[at 0 K, r2SCAN] rhombohedral ThZr(CN2)N2 (space group R3m): largest clamped electro-optic coefficient = 12.14 pm/V, maximum clamped electro-optic figure of merit n³r = 215.2 pm/V, maximum clamped n³r/ε (ε along the applied field) = 11.03 pm/V
[at 0 K, PBEsol] triclinic BaWN3 (space group P1): largest clamped electro-optic coefficient = 13.17 pm/V, largest product of refractive index cubed and clamped Pockels coefficient = 391.7 pm/V, maximum clamped n³r/ε (ε along the applied field) = 19.76 pm/V
[at 0 K, r2SCAN] orthorhombic LaBi3O4S2 (space group Amm2): largest clamped electro-optic coefficient = 8.92 pm/V, maximum clamped electro-optic figure of merit n³r = 194.6 pm/V, maximum clamped n³r/ε (ε along the applied field) = 2.89 pm/V
[at 0 K, the Pockels tensor] Ba2LaTaO6 (space group C2/m): largest clamped electro-optic coefficient = 0.00 pm/V, maximum clamped n³r/ε (ε along the applied field) = 0.00 pm/V, maximum clamped electro-optic figure of merit n³r = 0.0 pm/V
[at 0 K, r2SCAN+rVV10] rhombohedral InAlSe3 (space group R3m): largest clamped electro-optic coefficient = 6.74 pm/V, largest product of refractive index cubed and clamped Pockels coefficient = 98.5 pm/V, maximum clamped electro-optic figure of merit n³r/ε (ε along the field) = 13.57 pm/V
[at 0 K, the Pockels tensor] orthorhombic LiTaOF4 (space group Pnma): largest clamped electro-optic coefficient = 0.00 pm/V, maximum clamped n³r/ε (ε along the applied field) = 0.00 pm/V, maximum clamped electro-optic figure of merit n³r = 0.0 pm/V
[at 0 K, r2SCAN+rVV10] LiMoO3(OH)·H2O (space group P21): largest clamped electro-optic coefficient = 17.54 pm/V, maximum clamped electro-optic figure of merit n³r = 133.7 pm/V, maximum clamped n³r/ε (ε along the applied field) = 11.93 pm/V
[at 0 K, r2SCAN] tetragonal SrBeSiO4 (space group I-4): largest clamped electro-optic coefficient = 1.82 pm/V, maximum clamped electro-optic figure of merit n³r = 8.2 pm/V, maximum clamped n³r/ε (ε along the applied field) = 0.98 pm/V
[at 0 K, r2SCAN] monoclinic LaZrF7 (space group P2_1): largest clamped electro-optic coefficient = 0.51 pm/V, maximum clamped electro-optic figure of merit n³r = 1.7 pm/V, maximum clamped n³r/ε (ε along the applied field) = 0.20 pm/V
[at 0 K, r2SCAN] monoclinic RbTlO(CO3) (space group Pm): largest clamped electro-optic coefficient = 10.45 pm/V, maximum clamped electro-optic figure of merit n³r = 71.3 pm/V, maximum clamped n³r/ε (ε along the applied field) = 5.56 pm/V
[at 0 K, r2SCAN] LiZnNb3O9 (space group Cc): largest clamped electro-optic coefficient = 32.27 pm/V, maximum clamped electro-optic figure of merit n³r = 379.4 pm/V, maximum clamped n³r/ε (ε along the applied field) = 10.49 pm/V
[at 0 K, r2SCAN] W(PO4)N (space group P4mm): largest clamped electro-optic coefficient = 8.35 pm/V, maximum clamped electro-optic figure of merit n³r = 71.7 pm/V, maximum clamped n³r/ε (ε along the applied field) = 12.66 pm/V
[at 0 K, r2SCAN+rVV10] K7TaAs4 (space group Pmn21): largest clamped electro-optic coefficient = 5.07 pm/V, maximum clamped electro-optic figure of merit n³r = 59.6 pm/V, maximum clamped n³r/ε (ε along the applied field) = 5.74 pm/V
[at 0 K, r2SCAN+rVV10] orthorhombic SrHgGeSe4 (space group Ama2): largest clamped electro-optic coefficient = 2.68 pm/V, maximum clamped electro-optic figure of merit n³r = 62.2 pm/V, maximum clamped n³r/ε (ε along the applied field) = 4.79 pm/V
[at 0 K, the Pockels tensor] orthorhombic Li4ScTaO6 (space group Immm): largest clamped electro-optic coefficient = 0.00 pm/V, maximum clamped n³r/ε (ε along the applied field) = 0.00 pm/V, maximum clamped electro-optic figure of merit n³r = 0.0 pm/V
[at 0 K, r2SCAN] rhombohedral Cs2Ta3TcO12 (space group R3m): largest clamped electro-optic coefficient = 28.84 pm/V, largest product of refractive index cubed and clamped Pockels coefficient = 329.3 pm/V, maximum clamped n³r/ε (ε along the applied field) = 9.93 pm/V